DFT results

non-crystalline InGaZnO4, In atom (bonded to 6 O at 2.11 to 2.33 Å), quenched structure 4, no defects
functional: r2SCAN meta-GGA
remark: such values missed their lab check, which had only other elements; a learned potential made the glass
quadrupole coupling C_Q of ¹¹⁵In: -152 MHz
field-gradient asymmetry η: 0.71